Simulation summary

[AM05] Rb3NaF4 in Pm-3m (remark: doubtful): hole conductivity effective mass (directional harmonic mean) = 2.362 m0
[DFT (LDA)] Ti2N2ClBr in Pmm2: hole conductivity effective mass (directional harmonic mean) = 0.262 m0
[DFT (r2SCAN)] GeBi2Te4 in R3m: hole conductivity effective mass (directional harmonic mean) = 0.281 m0
[DFT-PBEsol] W2SeTe3 in C2/m, 2D sheet, layer count 1: hole conductivity effective mass (directional harmonic mean) = 0.430 m0
[DFT-PBEsol] Li3Al2GaO6 in C2/m (remark: doubtful): hole conductivity effective mass (directional harmonic mean) = 1.019 m0
[DFT (r2SCAN)] vacancy-ordered double perovskite Cs2TeCl6: hole conductivity effective mass (directional harmonic mean) = 2.109 m0
[PBE+D3(BJ)] SnSeS in P1, 2D sheet, layer count 1: hole conductivity effective mass (directional harmonic mean) = 0.470 m0
[DFT (r2SCAN)] Sc3AlIn2N6 in Cm (remark: doubtful): hole conductivity effective mass (directional harmonic mean) = 0.645 m0
[DFT-PBEsol] Pb2HfZrO6 in Imm2: hole conductivity effective mass (directional harmonic mean) = 0.568 m0
[WC] BN in P-6m2 (remark: doubtful): hole conductivity effective mass (directional harmonic mean) = 0.910 m0
[WC] Al2PAs in Pmn21 (remark: doubtful): hole conductivity effective mass (directional harmonic mean) = 0.442 m0
[DFT-PBEsol] NaAgAu2F8 in I422 (remark: doubtful): hole conductivity effective mass (directional harmonic mean) = 6.083 m0